Simulation summary

compound & space group & method & remark & net magnetization [μ_B/atom] \\
\hline
monoclinic Cu$_{4}$K$_{3}$S$_{4}$ & P2/m & r2SCAN+rVV10 & - & 0.00 \\
orthorhombic SiCl$_{2}$ (silicon dichloride) & Cmcm & r2SCAN+rVV10 & - & 0.00 \\
CsAcAu2Hg2 & P-3m1 & r2SCAN & - & 0.00 \\
orthorhombic Cu$_{3}$NbS$_{2}$Se$_{2}$ & Cmm2 & r2SCAN+rVV10 & - & 0.00 \\
trigonal GeHg$_{2}$Se & P$\bar{3}$m1 & PBEsol & - & 0.00 \\
trigonal S$_{2}$SeSn$_{3}$ & P3$_{1}$ & r2SCAN & - & 0.00 \\
CsGaSn5 & I-4m2 & PBE & - & 0.00 \\
Y3MgRu2 & P4/mmm & r2SCAN+rVV10 & - & 0.00 \\
monoclinic F$_{6}$Hg$_{2}$NeSb & P2/m & r2SCAN+rVV10 & - & 0.00 \\
trigonal Au$_{3}$RbTe$_{2}$ & P$\bar{3}$m1 & r2SCAN & - & 0.00 \\
rhombohedral Ag$_{3}$As$_{2}$CsK$_{2}$ & R$\bar{3}$m & r2SCAN+rVV10 & - & 0.00 \\
monoclinic In$_{5}$Na$_{3}$O$_{24}$Si$_{8}$ & C2 & r2SCAN+rVV10 & - & 0.00 \\
monoclinic BiO$_{2}$Rb & C2/c & r2SCAN & - & 0.00 \\
CsRbGeF4 & Pnma & r2SCAN+rVV10 & - & 0.00 \\
InGaS3 & R3m & optB86b-vdW & - & 0.00 \\
Hg4SiS6 & Cc & HSE06 & - & 0.00 \\
orthorhombic BLu$_{2}$N & Cmcm & PBE & - & 0.00 \\
hexagonal BeSiTh & P$\bar{6}$m2 & r2SCAN+rVV10 & - & 0.00 \\
tetragonal scheelite bismuth vanadate & - & r2SCAN+rVV10 & - & 0.00 \\
tetragonal BGeY & I4$_{1}$md & r2SCAN & - & 0.00 \\
hexagonal RbMgI$_{3}$ (rubidium magnesium iodide) & P6$_{3}$/mmc & r2SCAN+rVV10 & - & 0.00 \\
YBr4O(ClO2) & P-1 & r2SCAN+rVV10 & - & 0.00 \\
Ca5La4Pd6 & R3 & r2SCAN & - & 0.00 \\
cubic AuNNi$_{3}$ & Pm$\bar{3}$m & r2SCAN & - & 0.17 \\
Co2Ga3 & P-3m1 & r2SCAN & the magnetic order is undecided & 0.26 \\
monoclinic LiO$_{5}$SiU & Cc & r2SCAN & - & 0.00 \\
tetragonal Si$_{2}$Tc$_{2}$Zn & I4/mmm & PBEsol & - & 0.00 \\
orthorhombic AlLiS$_{6}$Si$_{2}$ & C222 & r2SCANh & - & 0.00 \\
rock-salt lutetium monosulfide & - & r2SCAN & - & 0.00 \\
cubic AuRa & Pm$\bar{3}$m & r2SCAN & - & 0.00 \\
Ba3Ni4P4H2 & P4mm & r2SCAN & - & 0.00 \\
orthorhombic VH (vanadium monohydride) & Cccm & r2SCAN & - & 0.00 \\